First-principles data

LiPbIO₆ (P312); r2SCAN+rVV10; ρ 6.30 g/cm3; energy above the convex hull of competing phases 108 meV per atom; cohesive energy per atom 3.43 eV/atom
Pb3Mg4TiO12 (R3); r2SCAN+rVV10; mean atomic volume 11 Å^3/atom
KCd2IO6 (R3); r2SCAN meta-GGA; net magnetization 0.0 μB/atom
L21 ScNi₂Al(110) slab, non-spin-polarized; r2SCAN meta-GGA; workfunction 3.9 eV
Mn3Al5 (I4/mmm); r2SCAN meta-GGA; largest atomic magnetic moment 3.16 Bohr magnetons; Js 0.29 T; absolute value of the spin polarization at EF 24 %; lowest energy among non-FM spin configurations, referenced to FM -41 meV per magnetic atom
AuThN (P4/nmm), no spin; r2SCAN+rVV10; ρ 12.28 g/cm3; cohesive energy per atom 6.44 eV/atom; density of states at the Fermi level 0.05 per eV per atom
LaZrSb (I4/mmm); r2SCAN+rVV10; largest atomic magnetic moment 0.21 Bohr magnetons; Js 0.00 T; absolute value of the spin polarization at EF 0.0 %; lowest energy among non-FM spin configurations, referenced to FM -5 meV per magnetic atom
HgInGaS₄ (I4̄); G0W0@r2SCAN; bandgap calculated with G0W0 2.68 eV [experiment: HgInGaS4 (phase not stated): band gap = 2.3 eV (hexagonal)]